Calculations on CsCoBr3 (space group Pm-3m) with r²SCAN (remark: not the ground state) yield a net spin moment of 0.58 μB per atom. With HSE06, we obtain for CoIr2Pd3 (space group R32) (on the lattice of CoNi2Pd3) a net spin moment of 1.03 μB per atom.